DFT results

At the r2SCAN+rVV10 level, Fe substituting for Cu in SrCu2O2 [I41/amd] (1 in 12) shows a total magnetic moment per cell of 3 Bohr magnetons and a largest single-site spin moment (m_max) of 2.717 Bohr magnetons.

At the r2SCAN+rVV10 level, Pb substituting for As in Cs2RbAsF6 [Fm-3m] (1 in 4) shows a total magnetic moment per cell of 1 Bohr magnetons and a largest single-site spin moment (m_max) of 0.234 Bohr magnetons.